First-principles data

the Langmuir–Hinshelwood step cyclo[C(CCH)CHCHCHCHCH](a) + O(a) → cyclo[C(CCH)CCHCHCHCH](a) + OH(a) over Mo(110) was studied in r2SCAN+rVV10//rev-vdW-DF2 (remark: not checked against measurements), where its reaction energy with each species adsorbed separately equals 1.32 eV.
Within optB88-vdW//rev-vdW-DF2, the loss of one H atom from adsorbed CHOH to the Ir(111) surface, leaving COH* and H* (remark: not checked against measurements) is found to have a reaction energy with each species adsorbed separately of -0.56 eV.
Within optB88-vdW//r2SCAN+rVV10, the reaction Hf(MeCp)2Me2 → Hf(MeCp)2Me* + Me* (Hf(MeCp)2Me2 = dimethylbis(methylcyclopentadienyl)hafnium) on clean W(110) surface (1.13 nm² cell) (remark: not checked against measurements) is found to have a ΔE, separated reactants → adsorbed products, annealed surface of -3.68 eV.
Within optB88-vdW//rev-vdW-DF2, the reaction Ru(EtCp)(dmpd)* + H* → Ru(dmpd)* + EtCpH* on Ru(0001) (EtCpH: 1-ethylcyclopentadiene, dmpd: 2,4-dimethylpentadienyl) (remark: this method puts whole depositions too far uphill; an adsorbed state has a lower form, perhaps behind a barrier) is found to have a reaction energy with each species adsorbed separately of -1.64 eV.